DFT results

According to PBEsol, neutral antisite iridium on the hafnium sublattice in ScHfIrRh (F-43m) (supercell size: 32 atoms, reference: pure elements) has an E_f of 1.89 eV.
At the rVV10 level, a neutral vacant selenium site (site 3 of 4) in TiPt3Se8 (P-3m1) (supercell size: 36 atoms, reference: pure elements) shows an E_f of 1.98 eV.
According to PET-MAD-S 1.6 (machine-learned potential), the neutral zirconium self-interstitial in SnZr2MoS8 (C2/m) (supercell size: 24 atoms, reference: pure elements) has an E_f of -3.55 eV.
According to r2SCAN+D4, a neutral As-on-Ga antisite (site 1 of 2) in In3Ga2AlAs6 (Pm) (24-atom cell, from the pure elements) has an E_f of 2.08 eV.
At the r2SCAN level, a neutral interstitial hydrogen atom in Ba4Ga (I4/m) (Ga-rich limit, 25-atom supercell) shows an E_f of -0.73 eV.
According to HSE06, a neutral vacant nickel site (next to 2 Ni, 3 Sb and 3 Sn) in Ni3Sn2Sb2 (P1) (supercell size: 35 atoms, reference: pure elements) (remark: doubtful: it includes the strain energy of another functional's geometry) has an E_f of 1.01 eV.
At the r2SCAN level, a neutral vacant oxygen site in Sr3Ta4O12 (Im-3) (supercell size: 38 atoms, reference: pure elements) shows an E_f of 6.99 eV.
At the SCAN+rVV10 level, neutral antisite tin on the sulfur sublattice in Pb3SnSSe3 (Amm2) (supercell size: 32 atoms, reference: pure elements) (remark: doubtful: it includes the strain energy of another functional's geometry) shows an E_f of 2.34 eV.
According to r2SCAN, a neutral Rh vacancy (11-fold site) in ZrRh3Ge2 (P63/mmc) (36-atom cell, from the pure elements) has an E_f of 2.29 eV.
According to PBEsol, the neutral sodium self-interstitial in CsNaTlBi (R3m) (supercell size: 32 atoms, reference: pure elements) has an E_f of 0.21 eV.
According to HSE06, neutral antisite arsenic on the germanium sublattice (site 3 of 3) in La2Pd4Ge3As (P4mm) (supercell size: 30 atoms, reference: pure elements) (remark: doubtful: it includes the strain energy of another functional's geometry) has an E_f of -0.26 eV.
At the SevenNet-l3i5 (machine-learned potential) level, a neutral vacant palladium site (12-fold site) in Y2Pd6B (P4/mmm) (supercell size: 36 atoms, reference: pure elements) shows an E_f of 1.60 eV.